First-principles data

| Compound | Symmetry | Case | Method | Remark | Result |
|---|---|---|---|---|---|
| dissociative electron capture by gaseous SiHCl3 to give SiCl3⁻ and atomic hydrogen | - | - | ωB97M-V//ωB97X-D3(BJ) | not checked against measurements | thermodynamic threshold energy at 0 K 0.90 eV |
| Ir(111)-(2×2) with 0.25 ML of O in fcc sites | - | Cl atom (bonded to Ta; Cl-Ta 2.28 Å; one of 2 alike) of intact adsorbed TaCl5, surface concentration Γ = 0.98 nm⁻² | r2SCAN on r2SCAN+rVV10 geometries | at best metastable, as a reacted form is lower; a bond of the surface opens | atoms-in-molecules (AIM) charge on Cl in the ground state -0.50 e; Cl Bader charge (core-hole state, incl. hole charge) 0.08 e; adsorbate's uptake of Bader electrons in response to core ionisation (overstates the charge transfer) 0.63 |
| a-In-Ga-O (cation ratio In:Ga = 3:1) | - | Ga atom (bonded to 5 O; 3.58 Å from the defect) at interstitial H (charge +1; as a hydroxyl; nearest metals In at 2.4 Å, Ga at 2.6 Å, In at 2.7 Å, In at 2.9 Å and Ga at 3.2 Å) | HSE06 on r2SCAN geometries | such values missed their lab check; a learned potential made the glass | C_Q(⁷¹Ga) 12.2 MHz |
| gaseous CdI2 | - | name: cadmium diiodide | binary-encounter-Bethe (BEB) theory on Hartree-Fock orbitals with an ωB97M-V threshold | not checked against measurements | maximum total electron-impact ionization cross section 14.4 Å²; electron energy at the peak of the ionisation cross section 57 eV |
| TiSi2 | Fddd | Cl migration by the interstitial mechanism, at rest Cl takes a site of Si and pushes that atom out | RPBE on rescaled r2SCAN geometries | not checked against measurements | migration energy for three-dimensional diffusion excluding zero-point energy 1.42 eV; ZPE-corrected 3D migration barrier (ZPE from r2SCAN) 1.41 eV |
| gaseous ZnH(SiH3) | - | name: hydrido(silyl)zinc | ωB97M-V//ωB97X-D3(BJ) | not checked against measurements | ionisation energy (vertical) 9.64 eV; AIE 9.08 eV; adiabatic electron affinity (EA_a) 0.04 eV; first VDE of the corresponding monoanion 0.67 eV |
| polar Pca2₁ phase of Hf0.5Zr0.5O2 with 6.25 cat.% Y and compensating vacancies on 1.56% of O sites | - | lattice-matched to the polar phase's (111) plane under -2% biaxial strain, own minimum-energy orientation, cation disorder from a single Hf15Zr15Y2O63 SQS | r2SCAN+rVV10 | - | volume/cation 33.16 Å³; mean of the two in-plane normal stresses (positive in tension) -7.8 GPa |
| the gas-phase ion-pair formation e⁻ + SiH(OH)3 → SiH(OH)2⁺ + OH⁻ + e⁻ | - | - | B2GP-PLYP-D3(BJ)//ωB97X-D3(BJ) | not checked against measurements | thermodynamic threshold energy at 0 K 10.80 eV |
| a-InGaZnO4 at a low density of 4.75 g/cm³ | - | In atom (bonded to 5 O at 2.11 to 2.29 Å), defect-free quenched configuration #1 | r2SCAN with semicore states | such values missed their lab check, which had only other elements; a learned potential made the glass; the sign means little, as η is near 1 | indium-115 quadrupolar coupling C_Q -336 MHz |
| Ru(0001)-(2×2) with 0.25 ML of O in hcp sites | - | Si atom (in C2H6ClSi; bonded to 2 C and Cl, and to O of the surface) of reacted SiMe2Cl2 (split into C2H6ClSi (on O and Ru) and Cl (on Ru)), surface concentration Γ = 0.99 nm⁻² | RPBE ΔSCF on r2SCAN+rVV10 geometries | its lab check passed, but had no case like this; other products may be lower | Si 2p3/2 XPS peak position on a Fermi-referenced binding-energy scale calibrated with one measured line 101.29 eV |
| a-Si3N4 surface at coverages of 4.3 nm⁻² for NH2 and 4.3 nm⁻² for NH | - | etch step (*N)3Si(NH2) + HF(g) + H2O(g) → (*N)3SiF + H2O(g) + NH3(g) (HF replacing NH2, with H2O as the proton's relay), at the Si atom initially coordinated to four N atoms at 1.72, 1.75, 1.77 and 1.77 Å, breaking the 1.72 Å bond, 1.16 nm² supercell | HSE06-D3(BJ)//r2SCAN+rVV10 | one patch of a glass that a learned potential made; one site of one small amorphous model; the surface is metastable, as it has a lower form | calculated thin-slab energy gap before the reaction step, taking surface states into account 4.34 eV; vacuum-aligned HOMO level of the starting slab -5.17 eV; vacuum-aligned LUMO level of the starting slab -0.83 eV |
| 180° domain wall on the (11-20) plane in wurtzite Al0.583Y0.417N | - | armchair inversion domain boundary, single random configuration of 240 sites | r2SCAN+rVV10 | not checked against measurements | domain wall energy density 158 mJ/m²; average barrier to domain-wall displacement by one step with the wall constrained to stay planar 170 mJ/m² |
| polar Pca2₁ phase of HfO2 with 3.12 cat.% Sr and compensating vacancies on 1.56% of O sites | - | -1% biaxially strained (001) film, disorder represented by a single Hf31SrO63 SQS, concerted polarization flip via Pbcm as the oxygens pass between cations from one side of their plane to the other | HSE06 on r2SCAN+rVV10 geometries | - | calculated energy gap (at the transition state) 4.96 eV |
| wurtzite Al0.75Sc0.25N doped with 12.5% Y on the cation sites | - | zero stress, one Al30Sc12Y6N48 special quasirandom structure (SQS), single-domain | PBEsol | the same calculation in r2SCAN+rVV10 missed its lab check | piezoelectric coefficient d33 31.0 pm/V; piezoelectric coefficient d31 -11.5 pm/V; piezoelectric coefficient d15 -3.1 pm/V; thin-film piezoelectric coefficient d33,f along c, substrate-clamped 15.05 pm/V |
| 4H-SiC(0001), with one OH on each top Si atom | - | ordered monolayer of the silanetriol C12H28O3Si (O-H* + R-Si(OH)3 → O-Si(OH)2R* + H2O, R = dodecyl), 4.88 molecules per nm², 2 per cell | r2SCAN+rVV10 on rev-vdW-DF2 geometries | not checked against measurements; on the hexagonally stacked one of this polytype's two terraces; the silanes aren't cross-linked | monolayer formation energy per molecule from the uncoated substrate and the vapor (negative values favorable) -0.85 eV |
| deposition of solid Mo from gaseous MoO2Cl2 and CH3CH(CH3)OH by MoO2Cl2 + 3 CH3CH(CH3)OH → Mo + 3 CH3C(CH3)O + 2 HCl + 2 H2O, with all other species gaseous | - | - | CCSD(T) with measured sublimation enthalpies | - | ΔrH(298 K) 1.16 eV |
| amorphous oxide with a metal composition of In:Ga:Zn = 2:1:1 | - | Ga atom (bonded to 5 O at 1.85 to 1.97 Å), defect-free quenched configuration #1 | HSE06 on r2SCAN geometries | such values missed their lab check; a learned potential made the glass | C_Q(⁷¹Ga) 7.5 MHz |
| HfO2 (Pca2₁) doped with Sn at 12.5% of the cation sublattice | - | fully relaxed (zero stress), one Hf28Sn4O64 SQS realization, single ferroelectric domain, Voigt axes 1 ∥ long lattice vector and 3 ∥ P counted from fluorite | LDA | not checked against measurements | piezoelectric stress coefficient e33 -1.75 C/m2; piezoelectric stress coefficient e31 -1.88 C/m2; piezoelectric stress coefficient e32 -1.48 C/m2; piezoelectric stress coefficient e15 -0.25 C/m2; piezoelectric stress coefficient e24 0.56 C/m2 |
| Ni-site Ir in amorphous Ni50Zr50 | - | site-averaged | r2SCAN | this method missed its lab check; a learned potential made the glass; only 2 sites gave a value; sites were chosen for an easy hop of the host's atom | difference in vacancy-mediated diffusion activation energy from Ni self-diffusion, taken as barrier difference less vacancy binding energy -0.10 eV |
| epsilon-CoSi | - | Hf(Co) | RPBE | not checked against measurements | lowest principal elastic dipole moment (positive sign: defect expands the lattice) 20.0 eV; median of the three elastic dipole tensor eigenvalues (positive when the crystal tends to expand) 20.0 eV; P1 (elastic dipole principal values ordered P1 ≥ P2 ≥ P3, positive for dilatation of the crystal) 26.3 eV |
| isolated neutral Ar–Sr atom pair | - | lowest potential curve found, separated-atom asymptote set to zero | scalar-relativistic r2SCAN | not checked against measurements | E_int at R = 3.25 Å 0.173 eV; E_int at R = 3.5 Å 0.115 eV; E_int at R = 3.75 Å 0.074 eV; E_int at R = 4 Å 0.046 eV |
| loss of one H atom from adsorbed SiH3I to the surface, forming SiH2I* and H*, on Si-terminated NiSi2(111) | - | - | harmonic transition-state theory on RPBE//rev-vdW-DF2 | the reactant is unbound in this method, so this means little | log10 kf(200 °C) in s⁻¹ 6.6; log10 kf(300 °C) in s⁻¹ 7.6; log10 kf(400 °C) in s⁻¹ 8.2 |
| 2H-MoS2 | #194 | N(S), 2H polytype, at the measured lattice, charge 0, C3v symmetry, atom: the defect's N, with 3 Mo as neighbours | r2SCAN | - | Einstein wavenumber ν̃_E in the stiffest direction with the remaining atoms held fixed 566 cm⁻¹; Einstein wavenumber along the intermediate principal axis (all other atoms fixed) 545 cm⁻¹; Einstein wavenumber along the softest principal axis (all other atoms fixed) 538 cm⁻¹ |
| 5-layer stack of BN in Ab Ca Bc Cb Bc stacking | - | stacking written from the bottom layer up, anion sites capitalized | HSE06 on r2SCAN+rVV10 geometries | not checked against measurements | E_VBM − E_vac (top-side vacuum, k at 0.93 of Γ→K) -6.623 eV; layer 1 contribution to the VBM (layers counted from the bottom) 0.00 %; layer 2 contribution to the VBM (layers counted from the bottom) 1 %; layer 3 contribution to the VBM (layers counted from the bottom) 21 %; layer 4 contribution to the VBM (layers counted from the bottom) 44 %; layer 5 contribution to the VBM (layers counted from the bottom) 33 % |